Calculated properties

Q: What does PBEsol give for the LaScNi2Si2(11-20) surface [P-3m1, trigonal] (6.2 Å film)?
A: The surface energy is 1.8 J/m2.

Task: estimate the PBEsol result for the MoNi3(10-10) surface [P63/mmc, hexagonal] (8.7 Å film).
Answer: surface energy 2.7 J/m2

Q: What does r2SCAN+rVV10 give for the CuMnBiSe3(0 1 0) surface [P21/m, monoclinic] (3.9 Å film) (remark: not the ground state; doubtful: it includes the strain energy of another functional's geometry)?
A: The surface energy is 0.4 J/m2.

Task: estimate the HSE12s result for the Cd3Zn2S2Te3(11-20) surface [R3m, rhombohedral] (6.4 Å film) (remark: doubtful: it includes the strain energy of another functional's geometry).
Answer: surface energy 0.2 J/m2

Task: estimate the GAM result for the (11-20) surface of ScAgGa [P63/mmc] (4.4 Å film) (remark: doubtful: it includes the strain energy of another functional's geometry).
Answer: surface energy 1.0 J/m2

Q: What does r2SCAN+SOC give for the (10-10) surface of YPd2Sb [P63/mmc] (11.7 Å film) (remark: doubtful: it includes the strain energy of another functional's geometry)?
A: The surface energy is 1.4 J/m2.

Q: What does rMS-RPBEl give for the CdZn3Se2Te2(11-20) surface [P3m1, trigonal] (4.2 Å film) (remark: doubtful: it includes the strain energy of another functional's geometry)?
A: The surface energy is 0.1 J/m2.

Task: estimate the PBEsol result for the NbW2(0 1 0) surface [Cmmm, orthorhombic] (13.5 Å film).
Answer: surface energy 3.1 J/m2

Task: estimate the PET-OMat-S (machine-learned potential) result for the PtAuCuIn(1 0 0) surface [I-4m2, tetragonal] (9.9 Å film).
Answer: surface energy 1.1 J/m2

Q: What does HSE06 give for the Ca4PdAu2Ag(11-20) surface [R-3m, rhombohedral] (5.0 Å film) (remark: doubtful: it includes the strain energy of another functional's geometry)?
A: The surface energy is 0.6 J/m2.

Q: What does r²SCAN give for the Fe6CoPt2Ni(1 1 0) surface [P4mm, tetragonal] (3.8 Å film)?
A: The surface energy is 2.3 J/m2.

Q: What does PBEsol give for the (110) surface of VNiGa [I4mm] (11.3 Å film)?
A: The surface energy is 2.1 J/m2.

Q: What does r²SCAN give for the KSbF6(0 0 1) surface [Fm-3m, cubic] (9.0 Å film) (remark: doubtful: it includes the strain energy of another functional's geometry)?
A: The surface energy is 0.1 J/m2.

Q: What does r2SCAN+D3(BJ)-ATM+SOC give for the MnP-type ZrTe(1 1 0) surface (5.0 Å film) (remark: doubtful: it includes the strain energy of another functional's geometry)?
A: The surface energy is 1.1 J/m2.

Q: What does HISS give for the In2Ga2STe5(0 1 0) surface [Cm, monoclinic] (4.2 Å film) (remark: doubtful: it includes the strain energy of another functional's geometry)?
A: The surface energy is 0.2 J/m2.

Task: estimate the HISS result for the Ti3TaIn2(11-20) surface [P-3m1, trigonal] (9.3 Å film) (remark: doubtful: it includes the strain energy of another functional's geometry).
Answer: surface energy 1.9 J/m2

Q: What does PET-MAD-S 1.6 (machine-learned potential) give for the (010) surface of PtGeSb [P21/c] (6.4 Å film)?
A: The surface energy is 1.0 J/m2.

Q: What does MS-PBEl give for the Ca4InSb(1 0 1) surface [P4/mmm, tetragonal] (12.9 Å film) (remark: doubtful: it includes the strain energy of another functional's geometry)?
A: The surface energy is 0.4 J/m2.

Task: estimate the PET-OMat-S (machine-learned potential) result for the (001) surface of Ag8In [I4/mmm] (6.2 Å film).
Answer: surface energy 0.8 J/m2

Q: What does PBEsol give for the (010) surface of AgTl2CrCl6 [C2/m] (10.3 Å film)?
A: The surface energy is 0.2 J/m2.

Task: estimate the SCAN+rVV10 result for the (100) surface of ZrNiCuSi2 [I-4m2] (3.7 Å film) (remark: doubtful: it includes the strain energy of another functional's geometry).
Answer: surface energy 2.3 J/m2

Q: What does HSE03+SOC give for the TaNbMoP3(0 1 0) surface [Cm, monoclinic] (6.5 Å film) (remark: doubtful: it includes the strain energy of another functional's geometry)?
A: The surface energy is 2.6 J/m2.

Q: What does vdW-DF3-opt1 give for the CdHg4S2Se3(1 0 0) surface [I-4m2, tetragonal] (8.5 Å film) (remark: doubtful: it includes the strain energy of another functional's geometry)?
A: The surface energy is 0.3 J/m2.

Q: What does r²SCAN give for the (010) surface of MgBe2Te3 [Cc] (18.9 Å film)?
A: The surface energy is 0.4 J/m2.